| compound | space group | system | method | remark | result |
|---|---|---|---|---|---|
| Y2SnTe4 | P1 | P1 order | r²SCAN | - | ΔHf -1.3 eV atom⁻¹ |
| C10H10Cl2HgN6O2 | P-1, no. 2 | at p = 6 GPa | LDA | - | calculated band gap 1.6 eV |
| LaSb | P4/mmm, no. 123 | - | r²SCAN | - | softest optical mode frequency at q = 0 (negative if unstable) 76.58 cm-1 |
| BiAgS | P1, no. 1 | - | PBEsol | - | bulk modulus K 47 GPa |
| Ge2Si11C | Imm2, no. 44 | at p = 3 GPa | PBEsol | - | electronic density of states near the Fermi level (within about 0.4 eV) 0.081 states/eV per atom |
| Zr4Te3SeH4I4 | R3m, no. 160 | - | PBE0 | - | calculated band gap 2.6 eV |
| In3AsSb2 | P-3m1, no. 164 | - | r²SCAN | - | volume 26 Å^3/atom |
| Sn2Ga3IrScY2 | Amm2, no. 38 | - | MS-PBEl | doubtful: it includes the strain energy of another functional's geometry | ΔHf -0.7 eV atom⁻¹ |
| Ag2TeBr6 | R-3 | R-3 order with 33% unlike pairs | rev-vdW-DF2 | - | electronic density of states near the Fermi level (within about 0.4 eV) 0.773 states/eV per atom; ΔE relative to the R-3 ordered structure (67% unlike pairs) 168.2 meV/atom |
| Hg3Sn3Se5Te | P4mm, no. 99 | - | r²SCAN | - | ΔHf -0.3 eV atom⁻¹ |
| TlCuTe2 | I-42d, no. 122 | - | SevenNet-0 (machine-learned potential) | - | softest optical mode frequency at q = 0 (negative if unstable) 37.44 cm-1 |
| Eu2Ni3 | P-3m1 | - | PBEsol | - | net magnetization 2.8 μB/atom |
| TaGe | F-43m | - | WC | - | volume 24 Å^3/atom |
| Zn2Mg2SSe3 | P-421m, no. 113 | - | HSE06 | - | lowest photon energy hν with α ≥ 10 μm⁻¹ 4.337 eV; reflectance R at λ = 589 nm 15.27 %; real part of the complex refractive index at 589 nm 2.283; k (589 nm) 0.000; real part of the complex refractive index at 193 nm 2.987; k (193 nm) 1.524 |
| FeLa3Mg | Pm-3m, no. 221 | - | r²SCAN-L | - | electronic density of states near the Fermi level (within about 0.2 eV) 1.120 states/eV per atom |
| CaTiIrAl | P4222 | - | PBEsol | - | ΔHf -0.3 eV atom⁻¹ |